Compound, System, Theory, Remark, ¹⁷O Fermi contact term [MHz], Smallest-magnitude ¹⁷O A-tensor principal component [MHz], Intermediate-magnitude principal value of the ¹⁷O hyperfine tensor [MHz], ¹⁷O HFC tensor principal value of greatest magnitude [MHz]
amorphous Ga-Zn mixed oxide with a molar Ga-to-Zn ratio of 1:5, "O atom (neighbours Ga at 1.88 Å (which has 4 O), Ga at 1.89 Å (4 O), Zn at 2.06 Å (3 O), Zn at 2.31 Å (4 O); 3.66 Å from the defect) at an O vacancy holding one H (charge 0; as H on metal; the missing O was bonded to 1 Ga and 3 Zn; nearest metals Ga at 1.6 Å, Zn at 2.0 Å, Zn at 2.1 Å, Zn at 2.8 Å and Ga at 3.2 Å)", r²SCAN, not checked against measurements; a learned potential made the glass; this form is never the stable one in HSE06, -48.6, -42.5, -42.7, -60.6
amorphous In-Ga-Zn oxide (In:Ga:Zn = 1:3:6), "O atom (neighbours Ga at 1.85 Å (which has 4 O), Zn at 1.93 Å (4 O), Zn at 1.98 Å (4 O); H at 2.18 Å; 2.18 Å from the defect) at interstitial H (charge 0; as H on metal; nearest metals Zn at 1.8 Å, Zn at 1.8 Å, Ga at 2.9 Å, Ga at 2.9 Å and Zn at 3.2 Å)", HSE06 on r2SCAN geometries, a learned potential made the glass; the structure isn't a minimum in HSE06; this form is never the stable one in HSE06, -47.0, -10.0, -11.0, -121
amorphous In-Ga-Zn-O (In:Ga:Zn = 3:1:2), "O atom (neighbours Zn at 2.02 Å (which has 5 O), Zn at 2.06 Å (5 O), In at 2.11 Å (4 O), In at 2.16 Å (6 O); 2.62 Å from the defect) at interstitial H (charge 0; as H on metal; nearest metals Zn at 1.9 Å, In at 2.0 Å, Ga at 2.6 Å, In at 2.9 Å and Zn at 3.0 Å)", r²SCAN, a learned potential made the glass; the structure isn't a minimum in HSE06; this form is never the stable one in HSE06, -17.3, 3.6, 4.2, -59.8
amorphous In-Ga-Zn oxide (In:Ga:Zn = 1:2:1), "O atom (neighbours Ga at 1.92 Å (which has 5 O), Zn at 1.94 Å (5 O), In at 2.28 Å (5 O), In at 2.29 Å (5 O); 2.97 Å from the defect) at an O vacancy (charge +1; the missing O was bonded to 3 In; nearest metals In at 2.0 Å, In at 2.2 Å, In at 2.8 Å, Ga at 3.3 Å and Ga at 3.9 Å)", LAK on r2SCAN geometries, not checked against measurements; a learned potential made the glass; this form is never the stable one in HSE06, -87.0, -73.0, -74.0, -115
amorphous Ga-Zn oxide (Ga:Zn = 1:1), "O atom (neighbours Ga at 1.85 Å (which has 3 O), Ga at 1.89 Å (4 O), Zn at 1.93 Å (4 O); 3.13 Å from the defect) at an O vacancy (charge +1; the missing O was bonded to 2 Ga and 1 Zn; nearest metals Ga at 1.9 Å, Ga at 1.9 Å, Ga at 3.5 Å, Ga at 3.6 Å and Zn at 3.6 Å)", LAK on r2SCAN geometries, not checked against measurements; a learned potential made the glass; the structure isn't a minimum in HSE06; this form is never the stable one in HSE06, -43.1, -31.4, -31.9, -66.0
amorphous In-Ga mixed oxide with a molar In-to-Ga ratio of 1:2, "O atom (neighbours Ga at 1.80 Å (which has 4 O), Ga at 1.82 Å (3 O); 2.83 Å from the defect) at an O vacancy (charge +1; the missing O was bonded to 2 In and 2 Ga; nearest metals Ga at 1.7 Å, In at 2.0 Å, In at 2.4 Å, Ga at 2.5 Å and Ga at 3.4 Å)", LAK on r2SCAN geometries, not checked against measurements; a learned potential made the glass; this form is never the stable one in HSE06, -23.1, -8.4, -9.0, -52.0
amorphous In-Ga-Zn-O (In:Ga:Zn = 3:1:1), "O atom (neighbours Zn at 2.09 Å (which has 4 O), In at 2.14 Å (4 O), In at 2.15 Å (6 O), In at 2.33 Å (5 O); 2.88 Å from the defect) at an O vacancy (charge +1; the missing O was bonded to 4 In; nearest metals In at 2.1 Å, In at 2.2 Å, In at 2.5 Å, In at 2.6 Å and In at 3.6 Å)", HSE06 on r2SCAN geometries, not checked against measurements; a learned potential made the glass; the structure isn't a minimum in HSE06; this form is never the stable one in HSE06, -35.7, -24.0, -24.3, -58.9
amorphous Ga-Zn mixed oxide with a molar Ga-to-Zn ratio of 1:2, "O atom (neighbours Ga at 1.81 Å (which has 3 O), Ga at 1.86 Å (4 O), Zn at 2.18 Å (5 O); 3.13 Å from the defect) at an O vacancy holding one H (charge 0; as H on metal; the missing O was bonded to 2 Ga and 1 Zn; nearest metals Zn at 1.6 Å, Ga at 1.8 Å, Zn at 3.0 Å, Ga at 3.0 Å and Zn at 3.4 Å)", r²SCAN, not checked against measurements; a learned potential made the glass; this form is never the stable one in HSE06, -20.4, -6.7, -7.0, -47.6
amorphous In-Ga-Zn-O (In:Ga:Zn = 2:3:1), "O atom (neighbours Ga at 1.86 Å (which has 4 O), Ga at 1.88 Å (3 O), In at 2.27 Å (6 O); 3.26 Å from the defect) at an O vacancy (charge +1; the missing O was bonded to 2 Ga and 1 Zn; nearest metals Ga at 1.8 Å, Zn at 2.1 Å, Ga at 2.2 Å, Zn at 2.8 Å and Ga at 3.2 Å)", r²SCAN, not checked against measurements; a learned potential made the glass; it may ionize in a larger cell; this form is never the stable one in HSE06, -65.3, -55.8, -56.0, -84.0
underdense amorphous InGaZnO₄ of density 5.53 g/cm³, "O atom (neighbours Ga at 1.83 Å (which has 3 O), In at 2.18 Å (5 O), In at 2.19 Å (5 O); 2.8 Å from the defect) at an O vacancy holding one H (charge 0; as H on metal; the missing O was bonded to 1 In and 2 Ga; nearest metals Ga at 1.6 Å, In at 2.1 Å, Ga at 2.4 Å, In at 3.5 Å and Zn at 3.5 Å)", LAK on r2SCAN geometries, not checked against measurements; a learned potential made the glass; this form is never the stable one in HSE06, -88.0, -61.0, -62.0, -141
amorphous In-Ga-Zn-O (In:Ga:Zn = 1:1:2), "O atom (neighbours Zn at 1.94 Å (which has 3 O), Ga at 1.97 Å (4 O), Zn at 2.00 Å (4 O), Zn at 2.06 Å (4 O); 2.47 Å from the defect) at an O vacancy (charge +1; the missing O was bonded to 2 In and 2 Zn; nearest metals Zn at 1.8 Å, In at 2.2 Å, In at 2.5 Å, Zn at 2.6 Å and Ga at 3.3 Å)", LAK on r2SCAN geometries, not checked against measurements; a learned potential made the glass; this form is never the stable one in HSE06, -53.0, -46.3, -46.5, -66.1
amorphous In-Ga-Zn oxide (In:Ga:Zn = 4:1:1), "O atom (neighbours In at 2.13 Å (which has 5 O), In at 2.22 Å (5 O), In at 2.29 Å (5 O), In at 2.32 Å (5 O); 2.49 Å from the defect) at an O vacancy (charge +1; the missing O was bonded to 2 In and 1 Ga; nearest metals In at 1.9 Å, In at 2.0 Å, Ga at 2.8 Å, In at 3.2 Å and In at 4.0 Å)", HSE06 on r2SCAN geometries, not checked against measurements; a learned potential made the glass; it may ionize in a larger cell; this form is never the stable one in HSE06, -69.7, -62.8, -63.0, -83.3
amorphous In-Ga-Zn oxide (In:Ga:Zn = 1:3:2), "O atom (neighbours Ga at 1.86 Å (which has 4 O), Ga at 1.88 Å (3 O), Zn at 1.97 Å (4 O); 2.87 Å from the defect) at an O vacancy (charge +1; the missing O was bonded to 2 Ga and 1 Zn; nearest metals Ga at 1.7 Å, Zn at 2.9 Å, Ga at 3.0 Å, Ga at 3.1 Å and Ga at 3.3 Å)", LAK on r2SCAN geometries, not checked against measurements; a learned potential made the glass; this form is never the stable one in HSE06, -80.0, -69.0, -69.0, -102
amorphous Ga-Zn mixed oxide with a molar Ga-to-Zn ratio of 2:1, "O atom (neighbours Ga at 1.88 Å (which has 4 O), Ga at 1.91 Å (3 O), Ga at 1.94 Å (5 O); 2.55 Å from the defect) at an O vacancy (charge +1; the missing O was bonded to 2 Ga and 1 Zn; nearest metals Ga at 1.5 Å, Zn at 2.3 Å, Ga at 2.4 Å, Ga at 3.0 Å and Ga at 3.1 Å)", HSE06 on r2SCAN geometries, not checked against measurements; a learned potential made the glass; this form is never the stable one in HSE06, -90.0, -78.0, -78.0, -115
amorphous In-Ga-Zn-O (In:Ga:Zn = 2:1:2), "O atom (neighbours Ga at 1.87 Å (which has 4 O), Zn at 1.99 Å (4 O), In at 2.16 Å (6 O); 2.61 Å from the defect) at interstitial H (charge 0; as H on metal; nearest metals Zn at 1.7 Å, Zn at 2.8 Å, Ga at 2.9 Å, In at 3.2 Å and In at 3.3 Å)", LAK on r2SCAN geometries, a learned potential made the glass; the structure isn't a minimum in HSE06; this form is never the stable one in HSE06, -33.0, -19.3, -19.5, -60.2
amorphous In-Ga-Zn-O (In:Ga:Zn = 5:1:3), "O atom (neighbours In at 2.15 Å (which has 5 O), In at 2.18 Å (5 O), Zn at 2.21 Å (5 O), In at 2.32 Å (5 O), In at 2.58 Å (6 O); 2.78 Å from the defect) at an O vacancy (charge +1; the missing O was bonded to 2 In and 2 Zn; nearest metals Zn at 1.7 Å, In at 2.1 Å, In at 2.2 Å, Zn at 2.9 Å and Zn at 3.4 Å)", HSE06 on r2SCAN geometries, not checked against measurements; a learned potential made the glass; the structure isn't a minimum in HSE06; it may ionize in a larger cell; this form is never the stable one in HSE06, -52.3, -41.5, -42.2, -73.2